Calculated properties

r2SCAN+rVV10 gives TiO2 in the rutile structure (biaxially strained (001) film, ε = -0.5%, space group P42/mnm) (remark: not checked against measurements) an energy of the strained cell relative to the stress-free cell of 1.9 meV per formula unit and a mean of the two in-plane principal stresses (tension taken as positive) of -2.0 GPa.
GGA-PBEsol gives Ba-substituted perovskite SrTiO3 (3 Ba on Sr sites per 4 formula units) (lowest arrangement found, (110) film clamped to the lattice of SrRuO3, space group Pmm2) (remark: not checked against measurements; for one orientation of the dopants) an energy of the strained cell relative to the stress-free cell of 29.6 meV per formula unit, a mean of the two in-plane principal stresses (tension taken as positive) of -5.3 GPa and an applied in-plane strain ε_∥ (biaxial, tensile > 0) of -1.65 %.